Calculated properties

crystal & method & remark & segregation energy from its most stable site in bulk Au (negative if bound) [eV] \\
\hline
C diffusion along the Σ7 (321)[-111] symmetric tilt grain boundary in fcc Au & RPBE & the same calculation in r2SCAN missed its lab check & -0.63 \\